## Mn2CoSi3 (space group P3)
r²SCAN results
volume per atom: 11 Å³/atom

## SrBa2SeO6 (space group Fm-3m, No. 225)
r²SCAN results
B0: 116 GPa